Formula  System  Theory  Remark  Result
reaction Ti(N(CH3)2)3(Cp)* + H* → Ti(N(CH3)2)2(Cp)* + HN(CH3)2* on Si-terminated C54-TiSi2(111)  -  harmonic transition-state theory on RPBE//rev-vdW-DF2  the saddle is only one stage's, and another may be higher; DFT didn't follow the whole path  log10 k$_{fwd}$ (s⁻¹ per site, unit coverages) at 200 °C 8.7; log10 k$_{fwd}$ (s⁻¹ per site, unit coverages) at 300 °C 9.6; log10 k$_{fwd}$ (s⁻¹ per site, unit coverages) at 400 °C 10.3; lg(k$_{rev}$/s⁻¹) at 300 °C, site-normalised, unit coverages 8.4
CH$_3$CH$_2$CH(a) → CH$_3$CH$_2$C(a) + H(a) on the Si-terminated (111) face of NiSi$_2$  -  harmonic transition-state theory on RPBE//rev-vdW-DF2  -  log10 of the rate constant of the forward reaction in s⁻¹ at 200 °C -1.4; log10 of the rate constant of the forward reaction in s⁻¹ at 300 °C 1.2; log10 of the rate constant of the forward reaction in s⁻¹ at 400 °C 3.0; lg(k$_{rev}$/s⁻¹) at 300 °C, site-normalised, unit coverages 5.2
SiF$_2$N(CH$_3$)$_2$(ads) → SiFN(CH$_3$)$_2$(ads) + F(ads) on Si-terminated tetragonal MoSi$_2$(112)  -  harmonic transition-state theory on optB88-vdW//rev-vdW-DF2  the same calculation in rev-vdW-DF2 missed its lab check on barriers  log10 of the rate constant of the forward reaction in s⁻¹ at 200 °C 5.2; log10 of the rate constant of the forward reaction in s⁻¹ at 300 °C 6.5; log10 of the rate constant of the forward reaction in s⁻¹ at 400 °C 7.5
step in which adsorbed MoOCl$_4$ and adsorbed Al react to give adsorbed MoOCl$_3$ and adsorbed AlCl on Mo(110)  -  harmonic transition-state theory on r2SCAN+rVV10//rev-vdW-DF2  the same calculation in rev-vdW-DF2 missed its lab check on barriers; the barrier may be too low, as DFT didn't follow the whole path; no saddle was found on the path  log10 k$_{fwd}$ (s⁻¹ per site, unit coverages) at 200 °C 11.1; log10 k$_{fwd}$ (s⁻¹ per site, unit coverages) at 300 °C 11.5; log10 k$_{fwd}$ (s⁻¹ per site, unit coverages) at 400 °C 11.8; lg(k$_{rev}$/s⁻¹) at 300 °C, site-normalised, unit coverages 4.4
formation of CN* and adsorbed atomic carbon from CCN* on Ru/Si-terminated RuSi(110) (structure type CsCl)  -  harmonic transition-state theory on r2SCAN+rVV10//rev-vdW-DF2  the same calculation in rev-vdW-DF2 missed its lab check on barriers  log10 of the rate constant of the forward reaction in s⁻¹ at 200 °C -1.6; log10 of the rate constant of the forward reaction in s⁻¹ at 300 °C 0.9; log10 of the rate constant of the forward reaction in s⁻¹ at 400 °C 2.7; lg(k$_{rev}$/s⁻¹) at 300 °C, site-normalised, unit coverages 2.0
the reaction CHCHCHCH* → CHCHCH* + CH* on N/Ti-terminated TiN(100)  -  harmonic transition-state theory on r2SCAN+rVV10//rev-vdW-DF2  the same calculation in rev-vdW-DF2 missed its lab check on barriers  log10 of the rate constant of the forward reaction in s⁻¹ at 200 °C -8.8; log10 of the rate constant of the forward reaction in s⁻¹ at 300 °C -5.3; log10 of the rate constant of the forward reaction in s⁻¹ at 400 °C -2.7; lg(k$_{rev}$/s⁻¹) at 300 °C, site-normalised, unit coverages 6.5
the reaction Rh(acac)(cod)* → Rh(cyclo[CH2CH2CHCHCH2CHCHCH])(acac)* + H* on Rh(111) precovered with 2.5 CH3 per nm²  1.57 nm² cell, acac: acetylacetonate, cod: 1,5-cyclooctadiene  harmonic transition-state theory on rev-vdW-DF2  this method missed its lab check on clean surfaces' barriers; the layer rearranges into a higher form than its reference, and a lower one may exist; the search may have missed a lower arrangement of the layer; may be too fast, as any rise to the separated fragments isn't counted  log10 of the rate constant of the forward reaction in s⁻¹ at 200 °C 5.0; log10 of the rate constant of the forward reaction in s⁻¹ at 300 °C 6.4; log10 of the rate constant of the forward reaction in s⁻¹ at 400 °C 7.4
reaction Si2H6* → 2 SiH3* on Si-terminated CoSi2(111) precovered with 1.8 PF3 per nm²  1.12 nm² cell  harmonic transition-state theory on r2SCAN+rVV10//rev-vdW-DF2  the same calculation in rev-vdW-DF2 missed its lab check on clean surfaces' barriers  log10 of the rate constant of the forward reaction in s⁻¹ at 200 °C 2.6; log10 of the rate constant of the forward reaction in s⁻¹ at 300 °C 4.1; log10 of the rate constant of the forward reaction in s⁻¹ at 400 °C 5.1; lg(k$_{rev}$/s⁻¹) at 300 °C, site-normalised, unit coverages -9.7; common logarithm of the reaction probability per surface collision from the gas phase at 300 °C, layer blocking not included -7.7